Pb<sub>4</sub>O<sub>2</sub>TeSe [#38] by SG4 → electron effective mass 0.40 m₀
CaSb<sub>2</sub>RuO<sub>6</sub> [#146], [0001] axis strained uniaxially by -3% by DFT-PBEsol → total magnetic moment per atom 0.20 μB/atom
Sn<sub>4</sub>ReNb<sub>3</sub>W<sub>4</sub> [#38] by PET-OMat-S (machine-learned potential) → B<sub>0</sub> 124 GPa
PtLiRbF<sub>6</sub> [#162] by DFT-r2SCAN → crystal density 4.940 g/cm^3, mean nearest-neighbour distance 2.119 angstrom, unit-cell edge length a 5.714 angstrom, cell length c 9.545 angstrom
CrV<sub>2</sub>Ti [#225] by DFT-HSE06 → formation energy 0.39 eV per atom
Hf<sub>4</sub>N<sub>2</sub>O<sub>5</sub> [#108] by TASK → reciprocal of the direction-averaged inverse hole effective mass 1.705 m₀
InNi<sub>2</sub>Pt [#119] by DFT-PBEsol → formation energy -0.20 eV per atom
Ga<sub>4</sub>Fe<sub>5</sub>Si [#123], in the Fe<sub>5</sub>Al<sub>4</sub>Si lattice by DFT-PBEsol → DOS within ~0.2 eV of E<sub>F</sub> 0.998 states/eV per atom, spin polarization near the Fermi level -57.11 %, max. atomic spin moment m<sub>s</sub> 0.738 μB